Simulation summary

Sn2BaS3 (Cm, No. 8) was studied in a fit to the RPA's screening (on r2SCAN's bands), where its screening parameter equals 1.21 Å⁻¹. Ga3AsSe2 (P3m1, No. 156) was studied in a fit to the RPA's screening (on r2SCAN's bands), where its screening parameter equals 1.20 Å⁻¹.